DFT results

r2SCAN+rVV10 predicts that a C atom (in C2H5O; bonded to 3 H and C) of reacted Si(OEt)4 (split into C6H15FO3Si (with F from the slab, with no bond to the surface) and C2H5O (on Si)) on Si(100)-(2×1) with the dangling bond of every dimer atom saturated by one F (adsorption density 0.85 nm⁻²) (remark: other products may be lower) has a C–H bond length of 1.09 Å, a bond length d(C-C) of 1.51 Å and a vertical distance above the highest heavy atom of the adsorbate-free surface of 1.2 Å.
r2SCAN+rVV10 predicts that a C atom (bonded to H, 2 C and Hf; one of 8 alike) of intact adsorbed Hf(MeCp)2Me(OMe) on Ru(0001), with a quarter layer of O in hcp hollows (2×2) (coverage 0.57 per nm²) (remark: at best metastable, as a reacted form is lower) has a C–H bond length of 1.08 Å, a bond length d(C-C) of 1.42 Å, a C–Hf bond length of 2.50 Å and a vertical distance above the highest heavy atom of the adsorbate-free surface of 3.8 Å.
r2SCAN+rVV10 predicts that a C atom (bonded to 3 H and C; 4.3 Å above the adsorbate-free surface's top heavy atom; one of 2 alike) of intact adsorbed SiH3(NiPr2) on clean (0001) surface of β-Si₃N₄ (adsorption density 0.67 nm⁻²) (remark: the surface is metastable, as it has a lower form; at best metastable, as a reacted form is lower) has a C–H bond length of 1.09 Å and a bond length d(C-C) of 1.53 Å.
r2SCAN+rVV10 predicts that a C atom (in C11H19O2; bonded to 3 H and C; one of 6 alike) of reacted 2,2,6,6-tetramethyl-3,5-heptanedione (enol) (split into C11H19O2 (on Hf) and H (on O)) on surface-hydroxylated m-HfO₂(1̄11) (2.3 OH_t and 2.3 OH_br per nm²) (adsorption density 0.57 nm⁻²) (remark: other products may be lower) has a C–H bond length of 1.09 Å, a bond length d(C-C) of 1.53 Å and a vertical distance above the highest heavy atom of the adsorbate-free surface of 2.0 Å.
r2SCAN+rVV10 gives a C atom (bonded to H, 2 C and Ru; one of 5 alike) of intact adsorbed RuCp2 on clean Co(0001) surface (adsorption density 1.19 nm⁻²) (remark: partly dissociated, with a bond stretched by over 18%; at best metastable, as a reacted form is lower) a C–H bond length of 1.08 Å, a bond length d(C-C) of 1.43 Å, a C–Ru bond length of 2.23 Å and a vertical distance above the highest heavy atom of the adsorbate-free surface of 3.3 Å.
r2SCAN+rVV10 predicts that a C atom (in C2H5; bonded to 3 H and C) of the adsorbed product of the step Ge-H* + ZnEt2 → Ge-Et* + ZnHEt on Ge(100)-(2×1) with the dangling bond of every dimer atom saturated by one H (adsorption density 0.78 nm⁻²) (remark: the product may have lower forms) has a C–H bond length of 1.09 Å, a bond length d(C-C) of 1.52 Å and a vertical distance above the highest heavy atom of the adsorbate-free surface of 1.9 Å.
r2SCAN+rVV10 gives a C atom (in C9H21O3Ti; bonded to 3 H and C; C-C 1.51 Å; one of 4 alike) of the adsorbed product of the step Ti(OiPr)4 → Ti(OiPr)3* + OiPr* on ZnO(101̄0) (wurtzite, clean surface) (adsorption density 0.75 nm⁻²) (remark: the product may have lower forms) a C–H bond length of 1.09 Å and a vertical distance above the highest heavy atom of the adsorbate-free surface of 3.4 Å.
r2SCAN+rVV10 gives a C atom (bonded to 3 H and C; C-C 1.52 Å; one of 2 alike) of intact adsorbed tBuNH2 on Ir(111)-(2×2)-O (θ = 1/4, fcc sites) (adsorption density 0.98 nm⁻²) a C–H bond length of 1.09 Å and a vertical distance above the highest heavy atom of the adsorbate-free surface of 2.3 Å.